Q: What does phonons alone in r2SCAN, at 300 K give for C2 Y3 (#164)?
A: The electron MFP at 300 K (r²SCAN, incl. SOC correction if any) is 9.7 nm and the resistivity due to phonon scattering at 300 K, calculated with the r2SCAN functional and any correction for spin-orbit interaction is 42.11 μΩ·cm.

Q: What does phonons alone in r2SCAN, at 300 K give for Y2MgS3 (P-3m1)?
A: The electron MFP at 300 K (r²SCAN, incl. SOC correction if any) is 5.5 nm and the resistivity due to phonon scattering at 300 K, calculated with the r2SCAN functional and any correction for spin-orbit interaction is 54.78 μΩ·cm.